First-principles data

DFT-r2SCAN predicts that Fe on Ta's site in TaB2 (P6/mmm) has a Bader charge of Fe of 0.52 e, a magnetic moment of Fe of 1.70 μB, a relaxation volume of -1.0 Å³ and a shortest Fe-B distance of 2.07 Å. DFT-r2SCAN gives Fe diffusion via vacancies in orthorhombic Ni2Si (Pnma) (Ni sublattice, paired with V_Ni, lattice parameters b < a < c) a Bader charge of Fe (in the lowest state) of 0.26 e, a magnetic moment of Fe (in the lowest state) of 2.16 μB, a relaxation volume (in the lowest state) of -3.2 Å³, a shortest Fe-Si distance (in the lowest state) of 2.36 Å and a shortest Fe-Ni distance (in the lowest state) of 2.56 Å.